r2SCAN meta-GGA gives V2W2CN in I-4m2, #119 a mean atomic volume of 11.3 Å3/atom.
r2SCAN meta-GGA gives MgZn4Se4Te in Imm2, #44 (at the lattice parameters of CdZn4Se4Te) a mean nearest-neighbour distance of 2.507 Å and a mean distance between the magnesium site and the 4 closest atoms of 2.664 Å.
optB88-vdW predicts that Y2OsAgC in P4/mmm, #123 has a min. optical phonon freq. at Γ (imag. as negative) of 44.51 1/cm.
SCAN gives Si3GeS4Se4 in Imm2, #44 an effective mass of electrons of 0.33 m_0.
N12 predicts that CsRb3C4N4 in Fmm2 has an isotropic shear modulus μ (Hill approximation) of 4.35 GPa, a modulus of elasticity (Hill average) of 11.67 GPa, a formation energy referenced to the Pmmn phases of RbCN and CsCN of 3.347 meV per atom, a ν (Hill average) of 0.342, a polycrystalline P-wave velocity of 2.716 km/s and a transverse elastic wave velocity in the polycrystal of 1.329 km/s.
PET-OMat-S (machine-learned potential) gives Nb4Rh4Sn3Sb in P-43m (+1% biaxial strain in the (111) plane) a min. optical phonon freq. at Γ (imag. as negative) of 91.93 1/cm.
HSE06 hybrid DFT gives CdZnTe2 in P3m1, #156 (at the lattice parameters of MgZnTe2) a calculated minimum vertical band gap of 1.725 eV.
HLE17 predicts that Sb2SiO5 in Cmc21, #36 has an effective mass of electrons of 0.48 m_0.
SCAN+rVV10 predicts that Ta3Mo in Fm-3m, #225 has a calculated bandgap of 0.00 eV.
DFT (PBEsol) gives Ni7Al in I4/mmm, #139 (+1.5% biaxial strain parallel to (100), zero out-of-plane strain) a DOS near E_F (about ±0.2 eV) of 1.312 states/eV per atom, a spin polarization P close to the Fermi level of -68.90 %, a maximum local spin moment of 0.488 μ_B, a strain-induced change in total energy of 6.901 meV per atom and a mean biaxial stress (tension positive) of 6.536 GPa.
optB86b-vdW predicts that Sr2CaPd3Si6 in C2/m has a DOS near E_F (about ±0.4 eV) of 0.300 states/eV per atom.
optB86b-vdW gives GeMo2SiSb2 in P-4m2, #115 a calculated bandgap of 0.00 eV.